Calculated properties

Compound & Space group & Functional & Remark & Enthalpy of formation [eV atom⁻¹] \\
\hline
Ag$_2$HgSiO$_4$ & I$\bar{4}$2m & DFT (r2SCAN) & - & -1.22 \\
OsGaIn & I4mm & DFT (r2SCAN) & - & 0.09 \\
Ru$_3$Zn$_2$Si & Cmmm & optB88-vdW & doubtful: it includes the strain energy of another functional's geometry & -0.13 \\
ZrSi$_2$Ge$_3$ & P3m1 & MS-B86bl & doubtful: the cell isn't fully relaxed & 0.22 \\
VCuSe$_2$ & P6$_3$mc & PET-OMat-S (machine-learned potential) & - & -0.43 \\
Ti2Te & P63/mmc & optB86b-vdW & doubtful: it includes the strain energy of another functional's geometry & -0.30 \\
Zn$_4$Al & C2/m & hybrid DFT (HSE06) & - & 0.04 \\
TaRuRhNi & Pmmm & BEEF-vdW & - & -0.38 \\
ordered CsK$_{0.5}$Rb$_{0.5}$Se$_{0.25}$S$_{0.75}$ & Fmm2 & r²SCAN+rVV10+SOC & doubtful: it includes the strain energy of another functional's geometry & -1.26 \\
TaCu3 & P4/mmm & vdW-DF-cx & doubtful: it includes the strain energy of another functional's geometry & 0.38 \\
MgAgInSn & P3m1 & SOGGA & - & -0.04 \\
Na3TiF7 & R3m & PET-MAD-S 1.6+D3(BJ) (machine-learned potential) & - & -3.35 \\
HfPtCu$_2$ & P4/mmm & DFT (PBEsol) & - & -0.32 \\
ordered Ba$_{0.5}$Sr$_{0.5}$Mg$_2$Cu$_2$ & Cmmm & DFT (PBEsol) & - & -0.03 \\
Rb$_3$YBr$_6$ & R$\bar{3}$ & SevenNet-0 (machine-learned potential) & - & -1.97 \\
Ba$_2$HfTaO$_6$ & P4/mmm & DFT (r2SCAN) & - & -3.38 \\
Hf3Ti5In2 & C2 & DFT (LDA) & doubtful: it includes the strain energy of another functional's geometry & -0.05 \\
Ba$_2$Ca$_3$Bi$_2$O$_2$ & P$\bar{4}$m2 & hybrid DFT (HSE06) & - & -1.77 \\
Li$_5$H$_4$F & C2/m & DFT (r2SCAN) & - & -1.00 \\
InPbTe & R$\bar{3}$m & r²SCAN+rVV10 & - & -0.15 \\
RbNaMg2Sb2 & P4mm & SG4 & - & -0.48 \\
Zr$_4$AgCu & Cmmm & DFT (PBEsol) & - & -0.11 \\
Si3Ge3N8 & R-3m & DFT (PBEsol) & - & -0.65 \\
HfNbZnIn & P4mm & DFT (PBEsol) & - & -0.11 \\